DFT results

NaTe [No. 194] was studied in r2SCAN+rVV10, where its N(EF) equals 0.431 per eV per atom. Within r2SCAN meta-GGA, LiGa [P4/mmm] is found to have a N(EF) of 0.31 per eV per atom. Within r2SCAN meta-GGA, TlAs [No. 11] is found to have a N(EF) of 0.28 per eV per atom. Ca₂BN₂ [No. 139] was studied in r2SCAN meta-GGA, where its N(EF) equals 0.214 per eV per atom. Within r2SCAN meta-GGA, Nb₂ScB₄C [No. 166] is found to have a N(EF) of 0.27 per eV per atom. Within r2SCAN+rVV10, LuBC [Cmcm] is found to have a N(EF) of 0.167 per eV per atom. Within r2SCAN+rVV10, AuK₂ [No. 139] is found to have a N(EF) of 0.583 per eV per atom. Within r2SCAN meta-GGA, TlScLa₆ [No. 225] is found to have a N(EF) of 1.37 per eV per atom. PdBaO₂ [No. 123] was studied in r2SCAN meta-GGA, where its N(EF) equals 0.38 per eV per atom. NiAs-type CrSe was studied in r2SCAN+rVV10, where its N(EF) equals 0.307 per eV per atom. Within r2SCAN+rVV10, In₁₃N₃ [No. 160] is found to have a N(EF) of 0.25 per eV per atom. CaAuSb [P63/mmc] was studied in r2SCAN meta-GGA, where its N(EF) equals 0.035 per eV per atom.